Q: What does HSE06 give for Hf1 In2 O7 Si1 (Cm, no. 8) (uniaxial strain ε = +0.8% along [001])?
A: The maximum first-shell In–neighbour separation r_max is 2.502 Å and the mean transverse normal strain is -0.262 %.

Task: estimate the PBEsol result for Al1 As1 In1 P1 (Pmm2, no. 25).
Answer: maximum first-shell In–neighbour separation r_max 2.601 Å

Task: estimate the r2SCAN result for Ga2 Ge1 In2 Se6 Sn1 (Amm2, no. 38) (+0.75% (001) biaxial strain).
Answer: maximum first-shell In–neighbour separation r_max 3.110 Å and out-of-plane strain ε_⊥ for the (001) orientation -1.045 %

Task: estimate the r2SCAN result for Sr₇In₃O₂ (strontium indium oxide) (Cmmm, no. 65) (uniaxial strain ε = +1% along [100]).
Answer: maximum first-shell In–neighbour separation r_max 3.788 Å and mean transverse normal strain -0.279 %

Task: estimate the r2SCAN result for Pt7In3 (C2/m) (+0.8% uniaxial strain along [010]).
Answer: maximum first-shell In–neighbour separation r_max 3.128 Å and mean transverse normal strain -0.319 %

Task: estimate the r2SCAN result for wolframite InTaO₄ (P2/c, no. 13) (+2% (010) biaxial strain).
Answer: maximum first-shell In–neighbour separation r_max 2.227 Å and out-of-plane strain ε_⊥ for the (010) orientation -1.982 %

Task: estimate the r2SCAN result for In4NAs3 (Pmm2) (+0.75% biaxial strain in the (001) plane).
Answer: maximum first-shell In–neighbour separation r_max 2.611 Å and out-of-plane strain ε_⊥ for the (001) orientation -0.910 %

Task: estimate the HSE06+D3 result for ordered Al₀.₂₅In₀.₇₅Br₃ (C2, no. 5) (+0.8% (100) biaxial strain).
Answer: maximum first-shell In–neighbour separation r_max 2.697 Å and out-of-plane strain ε_⊥ for the (100) orientation -0.299 %

Q: What does PBEsol give for B3 In1 N3 P1 (Amm2, no. 38) (at 2 GPa)?
A: The maximum first-shell In–neighbour separation r_max is 2.202 Å and the ΔV/V_0 is -3.815 %.

Q: What does r2SCAN give for As2 Bi3 Ga3 In2 (Imm2, no. 44) (-1.5% (001) biaxial strain)?
A: The maximum first-shell In–neighbour separation r_max is 2.865 Å and the out-of-plane strain ε_⊥ for the (001) orientation is 1.521 %.

Task: estimate the r2SCAN result for intermetallic Ba₃In₂Bi₄ (C2/m, no. 12) (uniaxial strain ε = +1% along [001]).
Answer: maximum first-shell In–neighbour separation r_max 3.096 Å and mean transverse normal strain -0.304 %